Calculated properties

When Ge5C3 in P3m1 is calculated with PET-OMat-S (machine-learned potential), the bulk modulus is 108 GPa.